Calculated properties

- the gas-phase reaction B(NH2)(NMe2)2 → B(NH2)(NMe2) + NMe2: a collision-limit estimate on ωB97M(2)//PBE0-D3(BJ) (remark: not checked against measurements) log10 of an upper bound on the high-pressure rate constant in s⁻¹ (200 °C) -30.6, log10 of an upper bound on the high-pressure rate constant in s⁻¹ (300 °C) -21.7, log10 of an upper bound on the high-pressure rate constant in s⁻¹ (400 °C) -15.5
- gas-phase dissociation CH2(SiMe3)2 → CH2SiMe3 + SiMe3, parent molecule: bis(trimethylsilyl)methane: r2SCAN-D4//ωB97X-D3(BJ) (remark: not checked against measurements) bond dissociation energy at 0 K 3.61 eV
- a-HfO<sub>2</sub> with a surface OH coverage of 6.7 per nm², reaction Hf(NMe2)4 → HfC8H24N4(H)* (in which the surface's O-H bond parts, with what it took from the surface in brackets; Hf(NMe2)4 = tetrakis(dimethylamido)hafnium) at a full inhibitor layer of 3-hexyne (bound by hexyne + H* → C6H11*; 2.5 per nm²), less one molecule per cell,, surface cell area 1.19 nm², p = 10 Pa: transition-state theory on HSE06-D3(BJ)//r2SCAN+rVV10 (remark: not checked against measurements; an unconfirmed saddle; one patch of a glass that a learned potential made; with estimated vibrations) log10 of the rate constant of the reaction from the adsorbed state in s⁻¹ (250 °C) 9.2
- low-density amorphous InGaZnO<sub>4</sub> (mass density 5.24 g/cm³) containing an H_i defect, N = 168 atoms, sample 2: HSE06 (relaxed in HSE06) + transition-state theory with r2SCAN prefactors (remark: a learned potential made the glass; the activation energy is too high, to judge by measurements) activation energy of the defect's diffusivity (charge +1, 100 to 400 °C) 1.00 eV, log10 of the diffusivity's Arrhenius prefactor in cm²/s (charge +1, 100 to 400 °C) -2.5